Q: What does ωB97M-V without VV10//ωB97X-D3(BJ) give for gaseous CuFCl (name: chlorofluorocopper) (remark: not checked against measurements)?
A: The mean static electronic polarizability is 5.89 Å³.